1. NaTaN₂(110) surface [I4̄2d], 7.5 Å film: HISS electron affinity 2.34 eV
2. Bi₃SbS₃Te₃ [Cm]: LDA theoretical maximum gap around the Fermi energy 0.451 eV, theoretical energy separation between the highest filled and lowest empty states 0.451 eV
3. NiCu₂Al₃ [P4/mmm], substitutional gold impurity at the copper site (AuCu), 1 in 8: r2SCAN lattice parameter a 2.936 Å, unit-cell edge length c 8.876 Å, mean distance between the dopant and its 8 nearest neighbours 2.643 Å, relative change in mean atomic volume 2.256 %
4. Ti₃Nb₃Ge₂Si(101̄0) surface [P6̄2m], 11.8 Å film: HSE12s theoretical Eg 0.00 eV
5. Au₆Ag₅Ge(001) surface [Immm], 6.1 Å film: r2SCAN γ_surf 1.05 J/m^2
6. MoVS₄, 2D form: HSE06 DOS near EF (about ±0.4 eV) 0.291 states/eV per atom
7. MgCoAs(110) surface [Pnma], 6.7 Å film: r2SCAN (remark: doubtful) γ_surf 1.29 J/m^2
8. inverse spinel NiFe₂O₄ [Imma], substitutional gallium impurity at the nickel site (GaNi), 1 in 4: r2SCAN+rVV10 net spin magnetization integrated over the cell 45 μB, largest on-site spin moment 3.999 μB
9. CoPd₄Al₅ [P4/mmm]: PBEsol volume 13.5 Å^3/atom
10. Hg₃STe₂(100) surface [Cmc2₁], 6.7 Å film: LDA theoretical Eg 1.49 eV
11. RbNa₂Bi [Pmmn]: HISS theoretical Eg 0.48 eV
12. Co₃CuAl₄(110) surface [P2/m], 9.2 Å film: r2SCAN DOS near EF (about ±0.2 eV) 0.586 states/eV per atom
13. LiNbO3-type MgSnO₃: HSEsol theoretical min. direct gap 4.236 eV
14. Sr2Ir3CuGa4 [P-4m2], Ca substituting for Sr, 25% Ca: r2SCAN+SOC DOS near EF (about ±0.4 eV) 0.445 states/eV per atom
15. TiTa₂NbC₄ [I4̄m2]: PBEsol DOS near EF (about ±0.2 eV) 0.320 states/eV per atom, Voigt–Reuss–Hill shear modulus 233.2 GPa, isotropic Young's modulus in the Voigt–Reuss–Hill (VRH) scheme 563.2 GPa, elastic constant C11 736.9 GPa, elastic constant C12 110.4 GPa, elastic constant C13 116.3 GPa
16. Sc₆Sb₃AsSe₂(010) surface [C2/m], 11.8 Å film: r2SCAN+D3(BJ) electron work function 3.69 eV
17. HfNbAu(100) surface [P4/nmm], 8.5 Å film: HSE06 (remark: doubtful: it includes the strain energy of another functional's geometry) γ_surf 2.14 J/m^2
18. Ti4Ir2Co [R-3m]: PBEsol compression modulus 187 GPa
19. Mg₂NiSi [P6₃/mmc]: LDA theoretical Eg 0.00 eV
20. Hf₄AlC₂Sb [P6̄m2], substitutional arsenic impurity at the antimony site (AsSb), 1 in 4: r2SCAN lattice parameter a 3.326 Å, unit-cell edge length c 13.93 Å, mean distance between the dopant and its 12 nearest neighbours 3.116 Å, relative change in mean atomic volume -0.985 %
21. Co2NiAgAl4 [Cmmm], (100) surface, 12.1 Å film: r2SCAN γ_surf 1.88 J/m^2
22. CsAuSe₂S(001) surface [C2/c], 14.1 Å film: LDA (remark: doubtful: it includes the strain energy of another functional's geometry) γ_surf 0.16 J/m^2
23. YIn₃N₄ [Pm3̄m], neutral yttrium vacancy (VY), 32-atom cell: PBEsol average displacement of first-nearest-neighbor atoms away from the defect site 0.065 Å, maximum displacement of a host atom from its unrelaxed position 0.065 Å
24. W₅As₄(110) surface [I4/m], 6.8 Å film: PBEsol DOS near EF (about ±0.2 eV) 0.781 states/eV per atom